Computed values

crystal & space group & method & result \\
\hline
Zn2Fe3RhO8 & R-3m & r2SCAN+U & mean Bader charge (Zn) 1.35 e; mean Bader charge (Fe) 1.91 e; mean Bader charge (Rh) 1.35 e; mean Bader charge (O) -1.22 e \\
BaCN$_{2}$ & Pnma, no. 62 & r2SCAN & mean Bader charge (Ba) 1.61 e; mean Bader charge (C) 1.64 e; mean Bader charge (N) -1.62 e \\
CsAtF & I4/mmm, no. 139 & r2SCAN+rVV10 & mean Bader charge (Cs) 0.87 e; mean Bader charge (At) -0.02 e; mean Bader charge (F) -0.85 e \\
CeCoIn5 & P4/mmm & r2SCAN & mean Bader charge (Ce) 1.20 e; mean Bader charge (Co) -0.43 e; mean Bader charge (In) -0.15 e \\
Sc$_{3}$RuAl$_{2}$ & P4/mmm, no. 123 & r2SCAN & mean Bader charge (Sc) 1.40 e; mean Bader charge (Ru) -1.88 e; mean Bader charge (Al) -1.16 e \\
Ba5Sn2Bi & I4/mcm & r2SCAN & mean Bader charge (Ba) 1.12 e; mean Bader charge (Sn) -1.71 e; mean Bader charge (Bi) -1.95 e \\
SrFePoO$_{6}$ & C2, no. 5 & r2SCAN+U & mean Bader charge (Sr) 1.71 e; mean Bader charge (Fe) 1.97 e; mean Bader charge (Po) 2.98 e; mean Bader charge (O) -1.11 e \\
ScCoSi & Pnma & r2SCAN & mean Bader charge (Sc) 1.56 e; mean Bader charge (Co) -0.86 e; mean Bader charge (Si) -0.70 e \\
AgIn(HPO$_{4}$)$_{2}$ & P2$_{1}$/c, no. 14 & r2SCAN & mean Bader charge (Ag) 0.75 e; mean Bader charge (In) 2.14 e; mean Bader charge (H) 0.66 e; mean Bader charge (P) 3.89 e; mean Bader charge (O) -1.50 e \\
Y$_{2}$ScGa$_{6}$ & P6/mmm, no. 191 & r2SCAN & mean Bader charge (Y) 1.63 e; mean Bader charge (Sc) 1.55 e; mean Bader charge (Ga) -0.80 e \\
PbZrO$_{3}$ & P2$_{1}$/c, no. 14 & r2SCAN & mean Bader charge (Pb) 1.35 e; mean Bader charge (Zr) 2.66 e; mean Bader charge (O) -1.34 e \\
C13H14ClN3O2 & P21 & r2SCAN+rVV10 & mean Bader charge (C) 0.15 e; mean Bader charge (H) 0.08 e; mean Bader charge (O) -1.18 e; mean Bader charge (N) -0.17 e; mean Bader charge (Cl) -0.25 e \\